Simulation summary

MACE-MPA-0 (machine-learned potential) gives a lithium dopant on a palladium site (Li_{Pd}) (10-fold site) in monoclinic Ca2Pd6Sb [C2/m, #12] (1 in 24) a substitution energy of -0.17 eV.